Computed values

| Crystal | Case | Method | Remark | Result |
|---|---|---|---|---|
| H$_{3}$PO$_{4}$-facilitated splitting of the Si–N linkage of SiF$_{3}$-NHSiH$_{3}$ (a molecular model of silicon nitride) by water in aqueous media | 3 further explicit waters, etchant at 1 mol/L, associative path | LC-ωPBE-D3(BJ)/SMD//B3LYP-D4 | this method missed its lab check; ωB97M-V's Si-N barriers are far below those from measured etch rates | Δ‡G at 25 °C (greatest increase from the reactants or any preceding local minimum) 43.9 kJ mol⁻¹; log10 of the reaction rate per bond in 1/s from the Eyring equation at 25 °C with 1 M etchant 5.1 |
| Si-O bond scission in Si(CH$_{3}$)(OH)$_{2}$-OSiH$_{3}$ (low-k SiCOH cluster model) by aqueous HF$_{2}$⁻ in the presence of NH$_{4}$⁺ | 3 further explicit waters, etchant at 1 mol/L, its parts already together, associative path | ωB97M-V/C-PCM//B3LYP-D4 | this method missed its lab check | Δ‡G at 25 °C (greatest increase from the reactants or any preceding local minimum) 79.8 kJ mol⁻¹; log10 of the pseudo-first-order Eyring rate constant per bond in s⁻¹ at 25 °C and 1 mol/L preassociated etchant -1.2 |
| splitting of WO$_{2}$(OH)-OWO$_{2}$OH (model cluster for WO$_{3}$) at its W–O bond by the HF$_{2}$⁻ anion together with the NH$_{4}$⁺ cation in aqueous medium | 3 further explicit waters, etchant at 1 mol/L, its parts already together, an alternative to the lowest path found, a path on which the metal first binds the new group | ωB97M-V/C-PCM//B3LYP-D4 | this method missed its lab check; the metal has fewer neighbors than in many solids, so may react far more easily than its film; the metal may hold too few waters; ωB97M-V's barriers on metals are below measured ones; forms with a further bridge, which can be much lower, were left out | Δ‡G at 25 °C (greatest increase from the reactants or any preceding local minimum) 63.9 kJ mol⁻¹ |
| the aqueous cleavage of the Si-O bond of SiH2(OSiH3)-OSiH3 (a cluster model of hydrogen silsesquioxane) by water (helped by H3PO4) | 3 further explicit waters, etchant at 1 mol/L, associative path | r²SCAN-D4/SMD//B3LYP-D4 | this method missed its lab check | Δ‡G at 25 °C (greatest increase from the reactants or any preceding local minimum) 66.4 kJ mol⁻¹; log10 of the reaction rate per bond in 1/s from the Eyring equation at 25 °C with 1 M etchant 1.2 |
| Si–O scission in SiO$_{2}$ by NH$_{2}$OH(aq) (attacking atom: O, cluster model: SiF$_{3}$-OSi(OH)$_{3}$) | 3 further explicit waters, etchant at 1 mol/L, an alternative to the lowest path found, associative path | LC-ωPBE-D3(BJ)/SMD//B3LYP-D4 | this method missed its lab check | Δ‡G at 25 °C (greatest increase from the reactants or any preceding local minimum) 50.2 kJ mol⁻¹ |
| wet-etch step in which aqueous HF$_{2}$⁻ breaks the Ge-Si bond of the SiGe cluster model Ge(SiH$_{3}$)(OH)$_{2}$-SiH$_{3}$ | 1 further explicit water, etchant at 1 mol/L, associative path | LC-ωPBE-D3(BJ)/SMD//B3LYP-D4 | this method missed its lab check; rough, as its top isn't a saddle; with so few waters the separated reactants lie too high, so the etchant seems too reactive; ωB97M-V's barriers for Ge and SiGe are far above those from measured etch rates | Δ‡G at 25 °C (greatest increase from the reactants or any preceding local minimum) 149.9 kJ mol⁻¹; log10 of the reaction rate per bond in 1/s from the Eyring equation at 25 °C with 1 M etchant -13.5 |
| the aqueous cleavage of the Si-N bond of Si(NH2)2-NH in the ring Si(NH2)2NH(SiH2NH) (a cluster model of silicon nitride) by HF with H3O⁺ | 3 further explicit waters, etchant at 1 mol/L, its parts already together, an alternative to the lowest path found, associative path | ωB97M-V/C-PCM//B3LYP-D4 | this method missed its lab check; ωB97M-V's Si-N barriers are far below those from measured etch rates | Δ‡G at 25 °C (greatest increase from the reactants or any preceding local minimum) 26.3 kJ mol⁻¹ |
| the aqueous cleavage of the Si-N bond of Si(NH2)3-NH2 (a cluster model of silicon nitride) by water (helped by H2PO4⁻) | 3 further explicit waters, etchant at 1 mol/L, an alternative to the lowest path found, associative path | r²SCAN-D4/SMD//B3LYP-D4 | this method missed its lab check; ωB97M-V's Si-N barriers are far below those from measured etch rates | Δ‡G at 25 °C (greatest increase from the reactants or any preceding local minimum) 33.0 kJ mol⁻¹ |
| the aqueous cleavage of the Ga-As bond of Ga(OH)2(H2O)-AsH2 (a cluster model of GaAs) by H3PO4 | 4 further explicit waters, etchant at 1 mol/L, a path on which the metal first binds the new group | LC-ωPBE-D3(BJ)/SMD//B3LYP-D4 | this method missed its lab check; the metal has fewer neighbors than in many solids, so may react far more easily than its film; the metal may hold too few waters; ωB97M-V's barriers on metals are below measured ones | Δ‡G at 25 °C (greatest increase from the reactants or any preceding local minimum) 64.7 kJ mol⁻¹; log10 of the reaction rate per bond in 1/s from the Eyring equation at 25 °C with 1 M etchant 1.5 |
| the aqueous cleavage of the Si-Si bond of Si(SiH3)2(OH)-SiH3 (a cluster model of silicon) by OH⁻ | 1 further explicit water, etchant at 1 mol/L, associative path | DLPNO-CCSD(T)/CBS//B3LYP-D4 plus ωB97M-V/SMD solvation | this method missed its lab check; with so few waters the separated reactants lie too high, so the etchant seems too reactive | Δ‡G at 25 °C (greatest increase from the reactants or any preceding local minimum) 64.5 kJ mol⁻¹; log10 of the reaction rate per bond in 1/s from the Eyring equation at 25 °C with 1 M etchant 1.5 |
| the aqueous cleavage of the Si-C bond of Si(OH)3-CH2SiH3 (a cluster model of SiC or SiCO) by water | 3 further explicit waters, in pure water, an alternative to the lowest path found, dissociative path | DLPNO-CCSD(T)/CBS//B3LYP-D4 plus ωB97M-V/SMD solvation | this method missed its lab check | Δ‡G at 25 °C (greatest increase from the reactants or any preceding local minimum) 212.5 kJ mol⁻¹ |
| Si–O bond cleavage in the silicon oxynitride cluster model Si(NH$_{2}$)$_{3}$-OSiH$_{3}$ by HF$_{2}$⁻ in aqueous solution | 3 further explicit waters, etchant at 1 mol/L, associative path | LC-ωPBE-D3(BJ)/SMD//B3LYP-D4 | this method missed its lab check; probably overstates the barrier, as another protonated group would leave first | Δ‡G at 25 °C (greatest increase from the reactants or any preceding local minimum) 87.6 kJ mol⁻¹; log10 of the reaction rate per bond in 1/s from the Eyring equation at 25 °C with 1 M etchant -2.5 |
| solution-phase oxidation by HO$_{2}$⁻ of the Ge–Si linkage in GeH(SiH$_{3}$)$_{2}$–SiH$_{3}$ (a cluster mimicking SiGe, with water as solvent) | 3 further explicit waters, etchant at 1 mol/L, multistep oxidation | LC-ωPBE-D3(BJ)/SMD//B3LYP-D4 | this method missed its lab check; ωB97M-V's barriers for Ge and SiGe are far above those from measured etch rates | Δ‡G at 25 °C (greatest increase from the reactants or any preceding local minimum) 82.3 kJ mol⁻¹; log10 of the reaction rate per bond in 1/s from the Eyring equation at 25 °C with 1 M etchant -1.6 |
| rupture of the Si–Br bond in SiH$_{3}$-Br by hydrolysis in aqueous medium with HF as promoter | 3 further explicit waters, etchant at 1 mol/L, associative path | LC-ωPBE-D3(BJ)/SMD//B3LYP-D4 | this method missed its lab check; rough, as its top isn't a saddle | free energy of activation ΔG$_{act}$ (25 °C, max. rise from reactants or any prior minimum, even off-path) 32.0 kJ mol⁻¹; log10 of the reaction rate per bond in 1/s from the Eyring equation at 25 °C with 1 M etchant 7.2 |
| wet-etch step in which aqueous H$_{2}$F$_{3}$⁻ breaks the Si-O bond of the SiO$_{2}$ cluster model Si(OSiH$_{3}$)$_{3}$-OH | 3 further explicit waters, etchant at 1 mol/L, an alternative to the lowest path found, associative path | r²SCAN-D4/SMD//B3LYP-D4 | this method missed its lab check | Δ‡G at 25 °C (greatest increase from the reactants or any preceding local minimum) 42.5 kJ mol⁻¹ |
| the aqueous cleavage of the Ge-O bond of Ge(OH)F2-OGe(OH)3 (a cluster model of GeO2) by OH⁻ | 3 further explicit waters, etchant at 1 mol/L, associative path | ωB97M-V/C-PCM//B3LYP-D4 | this method missed its lab check | Δ‡G at 25 °C (greatest increase from the reactants or any preceding local minimum) 59.5 kJ mol⁻¹; log10 of the reaction rate per bond in 1/s from the Eyring equation at 25 °C with 1 M etchant 2.4 |
| aqueous cleavage of the Si-F bond of Si(SiH3)3-F (a cluster model of silicon after a halogen's etch) by water (helped by F⁻) | 3 further explicit waters, etchant at 1 mol/L, associative path | ωB97M-V/C-PCM//B3LYP-D4 | this method missed its lab check | free energy of activation ΔG$_{act}$ (25 °C, max. rise from reactants or any prior minimum, even off-path) 48.3 kJ mol⁻¹; log10 of the reaction rate per bond in 1/s from the Eyring equation at 25 °C with 1 M etchant 4.3 |
| aqueous-phase Si–O bond scission in the SiO$_{2}$ cluster model Si(OSiH$_{3}$)(OH)$_{2}$-OSiH$_{3}$ by HF in the presence of HCl | 3 further explicit waters, etchant at 1 mol/L, its parts already together, an alternative to the lowest path found, associative path | PBE0-D3(BJ)/SMD//B3LYP-D4 | this method missed its lab check | Δ‡G at 25 °C (greatest increase from the reactants or any preceding local minimum) 67.6 kJ mol⁻¹ |
| aqueous cleavage of the Si-O bond of SiF2-O in the ring SiF2O(SiH2O)2 (a cluster model of strained SiO2) by HF with H3O⁺ | 3 further explicit waters, etchant at 1 mol/L, its parts already together, associative path | r²SCAN-D4/SMD//B3LYP-D4 | this method missed its lab check | Δ‡G at 25 °C (greatest increase from the reactants or any preceding local minimum) 60.5 kJ mol⁻¹; log10 of the pseudo-first-order Eyring rate constant per bond in s⁻¹ at 25 °C and 1 mol/L preassociated etchant 2.2 |
| aqueous hydrolysis of the silicon model compound SiH$_{2}$(OH)-SiF$_{3}$ at the Si-Si bond | 3 further explicit waters, in pure water, associative path | r²SCAN-D4/SMD//B3LYP-D4 | this method missed its lab check | Δ‡G at 25 °C (greatest increase from the reactants or any preceding local minimum) 55.0 kJ mol⁻¹; base-10 logarithm of the per-bond Eyring rate (s⁻¹) in neat water at 25 °C 3.2 |
| Si–O bond scission by aqueous HF in the presence of H$_{3}$O⁺ for the SiH(OH)$_{2}$–OSiH$_{3}$ cluster model of hydrogen silsesquioxane (HSQ) | 3 further explicit waters, etchant at 1 mol/L, its parts already together, associative path | ωB97M-V/SMD//B3LYP-D4 | this method missed its lab check | Δ‡G at 25 °C (greatest increase from the reactants or any preceding local minimum) 58.9 kJ mol⁻¹; log10 of the pseudo-first-order Eyring rate constant per bond in s⁻¹ at 25 °C and 1 mol/L preassociated etchant 2.5 |
| oxidation of the Si-Si bond in the silicon cluster model Si(SiH$_{3}$)$_{2}$(OH)-SiH$_{3}$ by aqueous H$_{2}$O$_{2}$/HCl | 3 further explicit waters, etchant at 1 mol/L, its parts already together, multistep oxidation | ωB97M-V/SMD//B3LYP-D4 | this method missed its lab check | Δ‡G at 25 °C (greatest increase from the reactants or any preceding local minimum) 115.7 kJ mol⁻¹; log10 of the pseudo-first-order Eyring rate constant per bond in s⁻¹ at 25 °C and 1 mol/L preassociated etchant -7.5 |
| aqueous reaction between the HF$_{2}$⁻ anion and SiCl$_{2}$(OH)-Cl that breaks the Si–Cl bond | 3 further explicit waters, etchant at 1 mol/L, associative path | ωB97M-V/C-PCM//B3LYP-D4 | this method missed its lab check | Δ‡G at 25 °C (greatest increase from the reactants or any preceding local minimum) 27.7 kJ mol⁻¹; log10 of the reaction rate per bond in 1/s from the Eyring equation at 25 °C with 1 M etchant 7.9 |
| aqueous Ga(OH)$_{2}$(H$_{2}$O)-AsH$_{2}$ + H$_{2}$SO$_{4}$ reaction (Ga–As cleavage, GaAs cluster model) | 3 further explicit waters, etchant at 1 mol/L, its parts already together, an alternative to the lowest path found, a path on which the metal first binds the new group | PBE0-D3(BJ)/SMD//B3LYP-D4 | this method missed its lab check; the vibrations don't confirm a saddle; the metal has fewer neighbors than in many solids, so may react far more easily than its film; the metal may hold too few waters; ωB97M-V's barriers on metals are below measured ones | Δ‡G at 25 °C (greatest increase from the reactants or any preceding local minimum) 71.2 kJ mol⁻¹ |